| compound | case | theory | remark | result |
|---|---|---|---|---|
| reaction Ni(CH3CH(CH2)CH3)Cl* → NiCl* + CH3CH(CH2)CH3* on Al-terminated Ni2Al3(10-11) | - | harmonic transition-state theory on RPBE//rev-vdW-DF2 | - | log10 k_fwd (s⁻¹) at 200 °C 10.8; log10 k_fwd (s⁻¹) at 300 °C 11.1; log10 k_fwd (s⁻¹) at 400 °C 11.4; base-10 logarithm of the per-site reverse rate constant in s⁻¹ at 300 °C and unit coverages 7.5 |
| gaseous CoCp(CO)(NMe3) | name: carbonyl(cyclopentadienyl)(trimethylamine)cobalt | ωB97M-V//ωB97X-D3(BJ) | a ground state's spin is unsure | spin degeneracy of the electronic ground state 3 |